Compound, Case, Theory, Hole conductivity effective mass (directional harmonic mean) [m₀]
Hf2SnS6, sheet, DFT-PBE, 0.372